{"compound": "clean Si(001)-2×1, strained by +1.5% in its plane", "system": "neutral Sn atom on Si's site, 2.44 nm² cell", "method": "r2SCAN+rVV10", "mean length of the Sn atom's bonds to the host (in the ninth atomic layer) [Å]": 2.54}
{"compound": "O-O dimer formed by self-trapped holes (peroxide, defect charge +2) in an amorphous oxide with cation ratio In:Ga:Zn = 10:1:1", "system": "on atoms within a few Å of an O site at the top of the valence band, originally bonded to Ga at 1.90 Å, Zn at 2.07 Å, In at 2.20 Å, In at 2.27 Å", "method": "HSE06 (relaxed in HSE06)", "remark": "a learned potential made the glass; not checked against measurements, and a related check on crystals missed; one site in one model", "U_eff [eV]": -0.76}
{"compound": "Mg-W co-doped wurtzite AlN with 37.5% Mg and 12.5% W on the cation sites", "system": "stress-free, one quasi-random Al24Mg18W6N48 cell, single domain", "method": "HSE06 hybrid DFT", "remark": "the same calculation in r2SCAN+rVV10 missed its lab check", "piezoelectric charge constant d33 [pm/V]": 23.6, "piezoelectric charge constant d31 [pm/V]": -7.0, "piezoelectric charge constant d15 [pm/V]": -2.8, "effective d33,f of a film clamped by its substrate, along c [pm/V]": 14.84}
{"compound": "oxygen vacancy (V_O) close to the interface between amorphous HfO2 and amorphous Al2O3", "system": "0.5 Å into the amorphous HfO2 from interface 2, at a site bonded to 1 Al + 3 Hf, Fermi level at the VBM of amorphous HfO2, against O2 molecules", "method": "HSE06 hybrid DFT", "remark": "one site in one model; not converged with the cell's size; not checked against measurements", "E_form(q = -2) [eV]": 14.64}
{"compound": "Ru(EtCp)(dmpd) adsorbed on Ru(0001) precovered with 10.1 H per nm²", "system": "1.59 nm² cell, dmpd: 2,4-dimethylpentadienyl", "method": "RPBE//rev-vdW-DF2", "remark": "the same calculation in rev-vdW-DF2 missed its lab check on clean surfaces; the search may have missed a lower arrangement of the layer", "chemisorption or physisorption energy (negative if bound) [eV]": 0.53, "adsorption energy difference from the bare surface (positive if weaker) [eV]": -0.10}
{"compound": "AlCl3 adsorbed on AlN(0001) with OH on 3/4 of the top Al atoms and H2O on the remaining 1/4", "system": "coverage 1.00 per nm², intact", "method": "r2SCAN+rVV10", "remark": "the slab has an unscreened polarization field; the surface is metastable, as it has a lower form; a bond of the surface opens", "shortest Al(adsorbate)-O(surface) bond length [Å]": 1.95, "shortest H···Cl hydrogen-bond distance (surface O-H donor) [Å]": 1.89, "maximum change in Al–Cl bond length upon adsorption [Å]": 0.237}
{"compound": "α-cristobalite SiO2(101) slab terminated by 4.9 single Si–OH groups per nm² of surface", "system": "etch step (*O)3GeF + H2O(g) → (*O)2GeF(OH) + *OH (H2O breaking the Ge-O back bond; Ge in place of the reacting Si atom), 1.63 nm² cell", "method": "r2SCAN+rVV10", "change in outward dipole moment per cell from the initial surface to the adsorbed products [e Å]": 0.24}
{"compound": "the reaction CpH* → (Cp)* + H* on Si-terminated MnP-type RhSi(011) (axes b < a < c)", "method": "RPBE//rev-vdW-DF2", "transition-state energy relative to the adsorbed reactant [eV]": 1.18, "TS energy vs. gas-phase reactant [eV]": 0.54}
{"compound": "single W atom on free-standing monolayer 1H-TaS2 with a single Ta vacancy", "method": "rev-vdW-DF2", "remark": "not checked against measurements; the atom falls into the opening, which then holds it; a hop in from further out wasn't calculated; leaving the opening costs more", "out-of-plane migration barrier through the layer from the landing site [eV]": 0.00}
{"compound": "amorphous indium-gallium oxide (1:2 In:Ga)", "system": "O atom (bonded to 1 In and 2 Ga; 3.46 Å from the defect) at interstitial H (charge -1; as H on metal; nearest metals Ga at 1.5 Å, Ga at 2.2 Å, Ga at 2.8 Å, Ga at 3.1 Å and Ga at 3.7 Å)", "method": "r2SCAN meta-GGA", "remark": "not checked against measurements; a learned potential made the glass; usually not the lowest form at this charge; includes a lasting rearrangement of the glass; without the cell's charged background, about 0.2 eV higher per unit of positive charge; with the core hole its sign may differ", "initial-state O 1s core-level binding energy shift relative to the O average in the defect-free film [eV]": -0.15, "O 1s binding energy shift in the initial-state approximation, relative to the same atom without the defect [eV]": 0.04}
{"compound": "adlayer of atomic Si on Si-terminated tetragonal WSi2(112)", "system": "1.24 nm² cell", "method": "r2SCAN+rVV10//rev-vdW-DF2", "remark": "not checked against measurements; at best metastable in rev-vdW-DF2", "mean formation energy per adsorbate at 19.3 per nm², against SiH4(g) and H2(g) [eV]": 0.23}
{"compound": "gaseous RhF6", "system": "name: rhodium hexafluoride", "method": "ωB97X-D3(BJ)", "vibrational zero-point energy [eV]": 0.402, "lowest harmonic vibrational frequency [1/cm]": 178, "maximum harmonic wavenumber ν̃_max [1/cm]": 747}
{"compound": "Cl occupying Mo sites at the coincidence-lattice interface of tetragonal MoSi2(110) against N-terminated TiN(111)", "system": "substituting on the most open Mo site, one solute atom per 0.71 nm², matched at 4:9 surface cells, rotated by 0.1°, TiN strained by 0.9% and 0.6%", "method": "r2SCAN meta-GGA", "remark": "not checked against measurements; an idealized interface, with no sites tried inside the TiN; the solute relaxes over 1 Å off that site", "segregation energy E_seg (zero: solute substituting in bulk MoSi2, negative: bound) [eV]": -2.20}
{"compound": "an adlayer of BH on Cu(111)", "system": "0.9 nm² cell", "method": "optB88-vdW//rev-vdW-DF2", "remark": "at best metastable in rev-vdW-DF2", "mean formation energy per adsorbate at 17.7 per nm², against BH3(g) and H2(g) [eV]": -0.87, "mean formation energy per adsorbate at 22.2 per nm², against BH3(g) and H2(g) [eV]": -0.69}
{"compound": "amorphous indium-zinc oxide (1:1 In:Zn)", "system": "H atom (neighbours Zn at 1.77 Å (which has 3 O), In at 1.86 Å (5 O); nearest O at 2.61 and 2.64 Å; H at 2.19 Å) at an O vacancy holding two H (charge 0; as two H on metals; the missing O was bonded to 3 In and 1 Zn; nearest metals Zn at 1.9 Å, In at 2.1 Å, In at 2.2 Å, In at 2.7 Å and Zn at 3.2 Å)", "method": "r2SCAN meta-GGA", "remark": "such values missed their lab check, which had only other elements; a learned potential made the glass", "²H QCC (C_Q) [MHz]": 0.063, "EFG asymmetry parameter η": 0.13}
{"compound": "gaseous Mo(SiH3)Cl3", "method": "r2SCAN-D4//ωB97X-D3(BJ)", "remark": "the singlet is spin-contaminated, so the true gap may be twice this", "singlet–triplet splitting E(S) − E(T) [kJ mol⁻¹]": 38.7}